DFT results

We ran r2SCAN + T-matrix and Boltzmann transport on Li incorporated on the C sublattice in zinc-blende SiC (charge state +3, off-site Li (interstitial–vacancy-like), free-carrier scattering neglected, defect concentration 1×10²⁰ cm⁻³, 300 K, RTA) (remark: this method missed its lab check on dopants that give free carriers; the defect's scattering is probably a little low; may not be converged in the phonon mesh) and found that its phonon frequency (below which 50% of the heat is carried) is 1.9 THz and its phonon mean free path (below which 50% of the heat is carried) is 3200 nm. We ran HSE06 (partly with r2SCAN force constants) + T-matrix and Boltzmann transport on Al on Ga's site in zinc-blende GaAs in F-43m (neutral, 1e20 defects/cm³, 300 K, relaxation-time approximation) (remark: the same calculation in r2SCAN missed its lab check) and found that its phonon frequency (below which 50% of the heat is carried) is 1.7 THz and its phonon mean free path (below which 50% of the heat is carried) is 250 nm. We ran HSE06 (partly with r2SCAN force constants) + T-matrix and Boltzmann transport on B incorporated on the O sublattice in Mg1 O1 (charge state +3, off-site B (interstitial–vacancy-like), free-carrier scattering neglected, defect concentration 1×10²⁰ cm⁻³, 300 K, RTA) (remark: the same calculation in r2SCAN missed its lab check on dopants that give free carriers; the defect's scattering is probably a little low) and found that its phonon frequency (below which 50% of the heat is carried) is 5.1 THz and its phonon mean free path (below which 50% of the heat is carried) is 31 nm. We ran HSE06 (partly with r2SCAN force constants) + T-matrix and Boltzmann transport on H incorporated on the N sublattice in Al1 N1 (within the RTA at T = 300 K, neutral vacancy-interstitial-type complex with hydrogen off-center, concentration 1x10^20 cm^-3) (remark: the same calculation in r2SCAN missed its lab check) and found that its phonon frequency (below which 50% of the heat is carried) is 3.3 THz and its phonon mean free path (below which 50% of the heat is carried) is 230 nm. When Cu in an interstitial position in α-Al2O3 (+1 charge state, 1 × 10²⁰ defects per cm³, at 300 K within the relaxation time approximation, excluding scattering by free carriers) is calculated with PBEsol (partly with r2SCAN force constants) + T-matrix and Boltzmann transport (remark: the same calculation in r2SCAN missed its lab check on dopants that give free carriers; the defect's scattering is probably a little low; rough, as an atom is too loosely held to be harmonic), the phonon frequency (below which 50% of the heat is carried) is 4.2 THz and the phonon mean free path (below which 50% of the heat is carried) is 50 nm.